First-principles data

ordered IrSn₀.₇₅Si₀.₂₅ in Pm
functional: r²SCAN
D(EF) with spin-orbit interaction: 0.39 per eV per atom

Ba₈RhP₃I₄ in R3̄m
functional: r²SCAN+rVV10
E above hull: 0.0 meV atom⁻¹
E_coh per atom: 4.03 eV atom⁻¹
density ρ: 4.78 g/cm3
formation energy E_f calculated with spin–orbit coupling (SOC): -1.522 eV atom⁻¹

Pt₆In₂B in Fm3̄m
functional: r²SCAN
average Pt Bader charge: -0.45 e
average In Bader charge: 1.11 e
average B Bader charge: 0.50 e

LiCuHg₂Br₆ in P1
functional: r²SCAN+rVV10
average Li Bader charge: 0.91 e
average Cu Bader charge: 0.59 e
average Hg Bader charge: 0.71 e
average Br Bader charge: -0.49 e

Ta₄InGeC₂ in P6̄m2
functional: r²SCAN
enthalpy of formation: -0.49 eV atom⁻¹

ZnPdTeO₆ in P3̄1c
functional: HSE06
theoretical energy band gap: 3.25 eV

KPuGeO5 in C2/c
functional: HSE06
theoretical Eg^dir: 2.30 eV

TlPbCu₂F₈ in I4̄
functional: r²SCAN
Js: 0.069 T
spin polarization of the density of states at the Fermi level: -100 %

SrCa₂LaIr in P4/mmm
functional: r²SCAN
shear modulus: 19.2 GPa
Young's modulus: 48.8 GPa
Poisson's ratio (μ): 0.27
density ρ: 4.48 g/cm3
bulk modulus: 34.0 GPa
Ranganathan–Ostoja-Starzewski anisotropy index: 0.64

Mn₄RhS₈ in C2/m
functional: HSE06
theoretical Eg^dir: 0.35 eV

Ca₂InSbP in P2₁/m
functional: r²SCAN+rVV10
resistivity × MFP, worst axis: 694 ×10⁻¹⁶ Ω m²

Tl₃BBr₆ in Cmc2₁
functional: r²SCAN+rVV10
average Tl Bader charge: 0.68 e
average B Bader charge: 1.51 e
average Br Bader charge: -0.59 e

SrPdBi in Pnma
functional: r²SCAN+rVV10
second-order elastic constant C44: 34.9 GPa
second-order elastic constant C55: 30.4 GPa
second-order elastic constant C66: 27.7 GPa

Na₂YSbTe₄ in P2/m
functional: r²SCAN+rVV10
density of states effective mass for electrons: 0.32 m0
effective DOS Nc (T = 300 K): 4.4e+18 per cm³
energy difference between the first and second conduction bands: 0.70 eV
hole effective mass mh*: 0.36 m0
mh* (DOS): 0.46 m0
valence band effective density of states Nv at 300 K: 7.8e+18 per cm³

HfCoSn in P6̄2m
functional: r²SCAN
shear modulus: 79.2 GPa
Young's modulus: 202 GPa
Poisson's ratio (μ): 0.27
density ρ: 11.4 g/cm3
bulk modulus: 148 GPa
Ranganathan–Ostoja-Starzewski anisotropy index: 0.90

ScCo₄Ag in F4̄3m
functional: r²SCAN
volume per atom: 13.4 Å³/atom